Computed values

Q: What does r2SCAN give for ZrMo2Fe9 [R-3m]?
A: The principal EFG component Vzz at the Zr site is 7.20 ×10²¹ V/m², the ηQ(Zr) is 0.00, the abs(CQ) for Zr is 30.7 MHz, the Zr NQR frequency ν_NQR (highest line) is 9.20 MHz, the principal EFG component Vzz at the Mo site is 3.35 ×10²¹ V/m² and the ηQ(Mo) is 0.00.